Compound & Space group & Case & Theory & IPA optical dielectric constant \\
\hline
As1 I1 Se1 & #31 & gap: own, wavelength: 589, thickness: 500 & r2SCAN with independent particles and r2SCAN's gap & 12.76 \\